Computed values

When Y_Hf–F_O in o-hafnium oxide in #29 (charge +1, spin 1/2, on the O site with 3 Hf at a mean 2.10 Å, about C1 symmetry, nucleus: O with 3 Hf at 2.04 to 2.28 Å, 2.39 Å from the atom with the most spin) is calculated with hybrid DFT (HSE06) (remark: the electron may be partly the host's own), the principal component of A(¹⁷O) with the smallest absolute value is 6.36 MHz, the principal component of A(¹⁷O) with the second-largest magnitude is 7.12 MHz, the largest-magnitude principal value of the ¹⁷O hyperfine tensor is -116 MHz and the core spin-polarisation contribution to A_iso(¹⁷O) is 35.2 MHz.

When a Pt_i center in corundum (alumina) (charge +1, spin 1/2, about C1 symmetry, nucleus: O with 4 Al at 1.86 to 1.99 Å, 2.48 Å from the atom with the most spin) is calculated with hybrid DFT (HSE06), the principal component of A(¹⁷O) with the smallest absolute value is 7.20 MHz, the principal component of A(¹⁷O) with the second-largest magnitude is 7.46 MHz, the largest-magnitude principal value of the ¹⁷O hyperfine tensor is 10.1 MHz and the core spin-polarisation contribution to A_iso(¹⁷O) is -1.05 MHz.

When C_O–Al_Zr in monoclinic zirconia (charge 0, spin 1/2, on the O site with 3 Zr at a mean 2.09 Å, about C1 symmetry, nucleus: O with 1 C at 1.45 Å and 3 Zr at 2.15 to 2.29 Å, 1.45 Å from the atom with the most spin) is calculated with hybrid DFT (HSE06) (remark: this charge is never the stable one), the principal component of A(¹⁷O) with the smallest absolute value is 3.43 MHz, the principal component of A(¹⁷O) with the second-largest magnitude is 5.84 MHz, the largest-magnitude principal value of the ¹⁷O hyperfine tensor is -35.4 MHz and the core spin-polarisation contribution to A_iso(¹⁷O) is 9.91 MHz.